[r²SCAN+rVV10] CaMgTeSe (R3m), (01-12) surface: surface energy = 0.44 J/m²
[r²SCAN] Cs2HfO3(311) (Cmcm, orthorhombic): surface energy = 0.48 J/m²